Simulation summary

| compound | space group | system | theory | result |
|---|---|---|---|---|
| bismuth nickelate | R3c, no. 161 | biaxially strained by +1% in the (0001) plane, cell otherwise fixed | GGA-PBEsol | energy relative to the unstrained cell 2.406 meV/atom; mean in-plane stress, positive in tension 3.878 GPa |
| MoSeTe | P-6m2 | +1.5% biaxial strain in the (0001) plane | PET-OMat-S+D3(BJ) (machine-learned potential) | energy relative to the unstrained cell 5.404 meV/atom; mean in-plane stress, positive in tension 2.561 GPa |
| LaSi$_{2}$NbO$_{8}$ | I$\bar{4}$m2, no. 119 | ε$_{biax}$ = +2.4% in the (100) plane | CHGNet 0.3.0+D3(BJ) (machine-learned potential) | energy relative to the unstrained cell 16.82 meV/atom; mean in-plane stress, positive in tension 8.958 GPa |
| TiGeSiO$_{6}$ | P2, no. 3 | ε = -3.6% along [001], all other strain components zero | MACE-MPA-0 (machine-learned potential) | energy relative to the unstrained cell 8.916 meV/atom; uniaxial stress, positive in tension -4.688 GPa |
| IrPt$_{3}$ | P4/mmm, no. 123 | shear strain of +3.6% between the [100] and [001] directions | PET-OMat-S (machine-learned potential) | energy relative to the unstrained cell 6.242 meV/atom; shear stress 3.610 GPa |
| ordered Sn$_{0.25}$Ge$_{0.25}$Si$_{0.5}$O$_{2}$ | C2, no. 5 | ε$_{biax}$ = +1.5% in the (001) plane | PET-MAD-S 1.6 (machine-learned potential) | energy relative to the unstrained cell 0.793 meV/atom; mean in-plane stress, positive in tension 0.567 GPa |
| ordered Hg$_{0.5}$Zn$_{0.5}$Te | P3m1, no. 156 | ε$_{biax}$ = -0.75% in the (0001) plane | LDA | energy relative to the unstrained cell 0.933 meV/atom; mean in-plane stress, positive in tension -0.650 GPa |
| ordered Mg$_{0.75}$Zn$_{0.25}$S$_{0.75}$Se$_{0.25}$ | Pmm2, no. 25 | ε$_{biax}$ = -1% in the (001) plane | GGA-PBEsol | energy relative to the unstrained cell 0.822 meV/atom; mean in-plane stress, positive in tension -0.566 GPa |